BiCs2O6Ta (space group Fm-3m) by LDA (remark: doubtful: it includes the strain energy of another functional's geometry) => formation energy -2.06 eV per atom
AsCaMg2N (space group P4/mmm) by MN15 => calculated E_gap 2.29 eV
AuSn2In (space group P4/mmm) by PET-OMAD-S (machine-learned potential) => lowest q = 0 optical phonon frequency ν_opt (minus sign if imaginary) -27.47 cm-1
Nb2S (space group P4/nmm), +3% uniaxial strain along [110], other dimensions held by GFN1-xTB (tight binding) (remark: doubtful: it relaxed to a cell whose proportions differ from the given one's by over 8%) => D(E) averaged from about 0.2 eV below to about 0.2 eV above E_F 1.475 states/eV per atom, strain energy per atom 8.234 meV/atom, σ (uniaxial, tension positive) 4.268 GPa
AuPtW (space group I4mm), with the lattice vectors of WPtNi by r2SCAN+rVV10 => D(E) averaged from about 0.2 eV below to about 0.2 eV above E_F 0.417 states/eV per atom, Fermi-surface average of v_F 6.764 10⁵ m/s, ħω_p (directional average) 6.702 eV, ω_p (basal plane) 7.205 eV, directionally averaged resistivity–mean free path product 8.742 10⁻¹⁶ Ω m², (ρλ)_ab 7.677 10⁻¹⁶ Ω m²
C3MoNbTa (space group P-3m1) by HSE06 => formation energy -0.42 eV per atom
Ag2TiZn (space group I4/mmm) by r2SCAN => electron-phonon resistivity at 300 K 25.3 μΩ·cm
Ti2Zr3WC3 (space group P3m1) by PET-OMAD-S (machine-learned potential) => lowest q = 0 optical phonon frequency ν_opt (minus sign if imaginary) 37.43 cm-1
Ba3SrI4Br4 (space group Pm) by PET-OMat-S (machine-learned potential) => cell volume per atom 37.8 A^3/atom
Ti5V3 (space group P4/mmm) by LDA => formation energy 0.09 eV per atom
Ag2MgSi2Sr (space group P-3m1) by BLYP+SOC => D(E) averaged from about 0.2 eV below to about 0.2 eV above E_F 0.424 states/eV per atom
Ba2O6SnTa (space group P4/mmm) by WC => D(E) averaged from about 0.2 eV below to about 0.2 eV above E_F 0.110 states/eV per atom
B2F8V (space group C2/m) by HSE06+D3(BJ) => highest spin magnetic moment among all atomic sites 2.470 Bohr magnetons
N2ScY2 (space group Cm) by PBEsol => formation energy -1.50 eV per atom
Co2GeNiSi (space group P-6m2), pressurized to 3 GPa by r2SCAN => cell length a 3.737 Å, unit cell dimension c 4.894 Å, theoretical density 7.781 g/cc, average nearest-neighbor distance ⟨d_NN⟩ 2.320 Å, shortest Ge–neighbor distance in the first coordination shell 2.447 Å, maximum distance from Ge to its first-shell neighbors 2.473 Å
NbW3 (space group P4_2/mmc) by PBEsol => elastic tensor component C33 508.4 GPa, elastic tensor component C44 70.21 GPa, Poisson's ratio from the Hill-averaged bulk and shear moduli 0.334, longitudinal wave velocity of the polycrystalline aggregate 5.076 km/s, polycrystalline shear wave velocity 2.534 km/s, θ_D from elastic constants 333.6 K
Mg6CuGa2 (space group P-62m) by r2SCAN (remark: doubtful: the k-mesh, or the interpolation on it, may be too coarse) => cell length a 7.794 Å, unit cell dimension c 3.225 Å
CdF4Rb2 (space group I4/mmm) by r2SCAN => formation energy -2.77 eV per atom
CdTe, applied [110]–[001] shear of +2.25% by r2SCAN+rVV10 => strain energy per atom 1.075 meV/atom, stress in shear 0.435 GPa
N6Sc5Y (space group Pmmm) by TPSSh => calculated minimum direct band gap 0.609 eV
MgZr3 (space group Pmmm), with the lattice vectors of Zr3Zn by LDA => D(E) averaged from about 0.2 eV below to about 0.2 eV above E_F 0.939 states/eV per atom
CdMg2Te6Zn3 (space group P3m1) by r2SCAN => cell volume per atom 31.3 A^3/atom
C3OTa4 (space group Pm-3m) by r2SCAN => cell volume per atom 11.1 A^3/atom
CdMgS3SeZn2 (space group Cm) by LDA => effective mass of electrons 0.16 m_e
MgCdZn2S4 (space group P-42m), +2% biaxial strain in the (001) plane, other dimensions held by LDA (remark: without LO-TO splitting) => ω_max(Γ) 346 cm-1
Ba3RaF8 (space group Pm-3m) by HSE06 => cell volume per atom 20.4 A^3/atom
P2SiZr (space group Pm) by BEEF-vdW => D(E) averaged from about 0.2 eV below to about 0.2 eV above E_F 0.039 states/eV per atom
AuSr2Zn (space group R3m) by PBEsol => cell volume per atom 33.5 A^3/atom
HgS3TeZn3 (space group Pmm2) by Stillinger-Weber (force field) => incompressibility 81 GPa
CdSSe5Zn5 (space group Cm) by rev-vdW-DF2 => formation energy -0.69 eV per atom
Al3Lu4N7 (space group R3m) by PET-OMat-S (machine-learned potential) => incompressibility 195 GPa
AlAs8In7 (space group R3m) by HSE06 => calculated E_gap 0.57 eV